DFT results

When the reaction HfCl4 → HfCl3* + Cl* at a full inhibitor layer of (dimethylamino)trimethylsilane (bound by SiMe3(NMe2) → SiC5H14N* + ½ H2; 1.9 per nm²), less one molecule per cell, on bare Ru(0001) surface (surface cell area 1.57 nm², p = 10 Pa) is calculated with transition-state theory on r2SCAN+rVV10 (remark: not checked against measurements; the product can fall back, so it assumes a further step that takes 1 s; with estimated vibrations), the base-10 logarithm of the per-site net rate in s⁻¹ at 150 °C, assuming no competing reactions is -2.8, the base-10 logarithm of the per-site net rate in s⁻¹ at 250 °C, assuming no competing reactions is -2.1 and the base-10 logarithm of the per-site net rate in s⁻¹ at 350 °C, assuming no competing reactions is -1.7. When CNH2* dissociation to CNH* + H* over the hexagonal MoSi2(10-11) surface with Si termination is calculated with harmonic transition-state theory on optB88-vdW//rev-vdW-DF2 (remark: the same calculation in rev-vdW-DF2 missed its lab check on barriers; the barrier may be too low, as DFT didn't follow the whole path), the 200 °C forward rate constant, log10(k/s⁻¹) is 2.3, the 300 °C forward rate constant, log10(k/s⁻¹) is 4.1, the 400 °C forward rate constant, log10(k/s⁻¹) is 5.4 and the 300 °C reverse rate constant per site at unit coverages, log10(k/s⁻¹) is 1.4. We ran r2SCAN-D4//ωB97X-D3(BJ) on electron-impact cracking of Mo(O2CH)2 gas to Mo(O2CH)⁺ + O2CH + 2e⁻ (remark: not checked against measurements) and found that its thermochemical threshold E_th(0 K) is 11.95 eV. We ran RPBE on rescaled rev-vdW-DF2 geometries on diffusion of subsurface O toward the Al-terminated RuAl(100) surface (from the preferred subsurface site in the top 2.15 Å to the preferred adsorption site, at 1.4 O atoms per nm²) (remark: not checked against measurements) and found that its E_a (overall, without ZPE) is 0.30 eV. When the gas-phase reaction RuCpH(CO)2 → RuCpH(CO) + CO is calculated with CCSD(T)//PBE0-D3(BJ), the DH_298 (bond dissociation enthalpy) is 240.8 kJ/mol. We ran HSE06 on r2SCAN geometries on an O atom (bonded to 1 In and 3 Ga; 3.00 Å from the defect) at an O vacancy (charge 0; the missing O was bonded to 3 Ga; nearest metals Ga at 1.5 Å, Ga at 1.6 Å, Ga at 2.2 Å, Ga at 3.5 Å and Ga at 3.9 Å) in amorphous In-Ga oxide (In:Ga = 1:5) (remark: such values missed their lab check; a learned potential made the glass) and found that its ¹⁷O quadrupolar coupling constant C_Q is -3.05 MHz. When gas-phase dissociative attachment (e + FSO3H → OH + SO2F⁻) (parent molecule: fluorosulfonic acid) is calculated with ωB97M-V//ωB97X-D3(BJ) (remark: not checked against measurements), the thermochemical threshold E_th(0 K) is 0.01 eV. When the etch step NF3(g) → F (on 2 Hf) + NF2 (on 1 Hf) (NF3 breaking its N-F bond) on m-HfO2(001), clean surface (1.06 nm² slab cell) is calculated with transition-state theory on rev-vdW-DF2//r2SCAN+rVV10 (remark: not checked against measurements; the surface is metastable, as it has a lower form), the log10 of the rate per empty site in s⁻¹ for gas-phase reactant at 1 Torr crossing the barrier at 250 °C is 4.3 and the log10 of the rate per empty site in s⁻¹ for gas-phase reactant at 1 Torr crossing the barrier at 600 °C is 3.6.